First-principles data

Q: What does PET-OMAD-S (machine-learned potential) give for Ta2Pd5Ir5 [P2/m] (1 + 1 superlattice)?
A: The formation energy is -0.3 eV/atom.

Task: estimate the r2SCAN result for WMoRuRh [P4mm] (superlattice, 1/1 stacking).
Answer: N(E) within ~0.4 eV of E_F 0.722 states/eV per atom